Simulation summary

Q: What does DFT (PBE) give for a neutral Ge vacancy in ordered Ge0.5Sn0.5O2 [P2_1/c, #14] (36-atom supercell, elemental reference states)?
A: The defect formation energy is 11.17 eV.